{"compound": "ReTcB4", "space_group": "C2/m, No. 12", "system": "biaxially strained by -0.75% in the (001) plane", "method": "GGA-PBEsol", "density of states N(E) averaged over approximately EF ± 0.4 eV [states/eV per atom]": 0.214, "strain energy Es [meV per atom]": 2.764, "average of the two in-plane principal stresses (tension taken as positive) [GPa]": -6.481}